Crystal	System	Functional	Remark	Result
8-formula-unit perovskite BaTiO₃ cell containing 1 Ga and 1 Ta in place of Ti atoms	clamped single-domain crystal at 0 K, lowest-energy atomic arrangement found, optimized at zero stress, space group Cm, referred to pseudocubic axes a ≤ b ≤ c	DFT-LDA	the same calculation in r2SCAN+rVV10 missed its lab check; the cell is polar, so this may be a frozen ferroelectric's response	average static dielectric constant 83.7; εs along a 96.0; static dielectric tensor component εbb 96.0; c-axis static dielectric constant 59.2
ZrO₂:Si,Ti (3.12 and 3.12 cat%, respectively) in the monoclinic P21/c phase	relaxed lattice parameters and positions (zero stress), one Zr₃₀SiTiO₆₄ SQS, no configurational averaging	HSE06 hybrid DFT	-	⟨ε^S⟩, static relative permittivity 19.7; minimum principal static dielectric constant (clamped, constant strain) 16.6; intermediate principal low-frequency dielectric constant at constant strain, ionic plus electronic 20.3; largest principal static εr at constant strain 22.3
tetragonal (P42/nmc) Hf0.5Zr0.5O2 with Tb on 18.8% of the cation sites and compensating vacancies on 4.69% of the O sites	stress-free, one quasi-random Hf13Zr13Tb6O61 cell	HSE06 hybrid DFT	the same calculation in r2SCAN+rVV10 missed its lab check; the tetragonal cell is distorted, and is tetragonal only on average; nearer to cubic than to tetragonal	⟨ε^S⟩, static relative permittivity 29.0; minimum principal static dielectric constant (clamped, constant strain) 25.9; intermediate principal low-frequency dielectric constant at constant strain, ionic plus electronic 27.6; largest principal static εr at constant strain 33.5
polar orthorhombic (Pca21) ZrO₂ with Si on 3.12% of the cation sites and Sn on 3.12% of the cation sites	relaxed lattice parameters and positions (zero stress), one Zr₃₀SiSnO₆₄ SQS, no configurational averaging	r2SCAN meta-GGA	-	⟨ε^S⟩, static relative permittivity 27.0; clamped static relative permittivity along a (long axis) 20.7; static dielectric constant along b at fixed strain 29.0; static k value along the polar c axis at fixed strain 31.4